When wurtzite GaN co-doped with Ca (8.33% of cation sites) and Ta (4.17% of cation sites) (zero stress, one Ga₄₂Ca₄Ta₂N₄₈ special quasirandom structure (SQS)) is calculated with r²SCAN+rVV10 (remark: not checked against measurements), the a-axis lattice constant is 3.240 Å and the cell parameter c is 5.221 Å.